Calculated properties

Within DFT (r2SCAN), R3m InGaZnO4 with 25% of the Ga atoms replaced by Ti (3.1×10²¹ cm⁻³) (periodically doped crystal, Ga and Zn segregated by layer, neutral dopants, cell held at the pristine r2SCAN size and shape, no spin-orbit interaction) (remark: not checked against measurements; dopant states pin the Fermi level, so the carrier count is an estimate) is found to have a mean energy of the second-lowest minority-spin Ti d level in the conduction band (above the valence band edge) of 4.21 eV, a bottom of the second-lowest minority-spin Ti d level in the conduction band (above the valence band edge) of 3.97 eV, a top of the second-lowest minority-spin Ti d level in the conduction band (above the valence band edge) of 4.55 eV, a filling of the second-lowest minority-spin Ti d level in the conduction band of 0.0 % and a share on Ti of the second-lowest minority-spin Ti d level in the conduction band of 76 %.